Calculated properties

r2SCAN predicts that güggenite (Cu<sub>2</sub>MgO<sub>3</sub>) (remark: without LO-TO splitting) has an ω<sub>max</sub>(Γ) of 592 cm⁻¹.
r2SCAN predicts that orthorhombic arsenic pentoxide (remark: without LO-TO splitting) has an ω<sub>max</sub>(Γ) of 967 cm⁻¹.
r2SCAN+U predicts that SmFe3(BO3)4 [R32] (remark: without LO-TO splitting) has an ω<sub>max</sub>(Γ) of 1300 cm⁻¹.
r2SCAN predicts that KH<sub>2</sub>PO<sub>4</sub> (potassium dihydrogen phosphate) [No. 2] (remark: has imaginary modes; without LO-TO splitting) has an ω<sub>max</sub>(Γ) of 2965 cm⁻¹.
r2SCAN+rVV10 gives BaLaCuSe2S [Cmcm] (remark: without LO-TO splitting) an ω<sub>max</sub>(Γ) of 306 cm⁻¹.
r2SCAN+U predicts that CoK<sub>2</sub>O<sub>6</sub>Se<sub>2</sub> [No. 12] (remark: without LO-TO splitting) has an ω<sub>max</sub>(Γ) of 815 cm⁻¹.
r2SCAN+U+rVV10 gives FeCl<sub>2</sub> (ferrous chloride) [No. 12] (remark: without LO-TO splitting) an ω<sub>max</sub>(Γ) of 269 cm⁻¹.
r2SCAN+rVV10 predicts that Cu<sub>2</sub>HgSeSnTe<sub>3</sub> [No. 8] (remark: without LO-TO splitting) has an ω<sub>max</sub>(Γ) of 209 cm⁻¹.
r2SCAN+rVV10 predicts that BrNdS [No. 14] (remark: without LO-TO splitting) has an ω<sub>max</sub>(Γ) of 326 cm⁻¹.
r2SCAN+rVV10 predicts that K3SbSe3 [P213] (remark: without LO-TO splitting) has an ω<sub>max</sub>(Γ) of 223 cm⁻¹.
r2SCAN predicts that CuNb<sub>13</sub>O<sub>33</sub> [No. 12] (remark: has imaginary modes; without LO-TO splitting) has an ω<sub>max</sub>(Γ) of 1001 cm⁻¹.
r2SCAN predicts that Ca2AgCuF8 [P-1] (remark: without LO-TO splitting) has an ω<sub>max</sub>(Γ) of 499 cm⁻¹.